crystal & space group & functional & remark & result \\
\hline
Al1 Os1 & Pm-3m, cubic & PBEsol + non-self-consistent spin-orbit coupling on rescaled r2SCAN geometries & not checked against measurements & bulk ballistic conductance per area at 300 K (along [10-1]) 1.25 ×10¹⁵ S/m² \\
Ta2Si & I4/mcm & PBEsol on rescaled r2SCAN geometries & not checked against measurements & bulk ballistic conductance per area at 300 K (along [010]) 0.395 ×10¹⁵ S/m² \\